r2SCAN run on ScIn2GaN4 in C2/m, Si substituting for Ga, 1 in 6 finished: a = 10.57 Å, unit-cell edge length b = 3.193 Å, c lattice constant = 5.580 Å, average distance from the dopant site to its 6 nearest neighbors = 2.069 Å, relative change in mean atomic volume = 0.505 %
HSE06 run on orthorhombic InCuSnS3 in Ama2 finished: calculated bandgap energy = 1.5 eV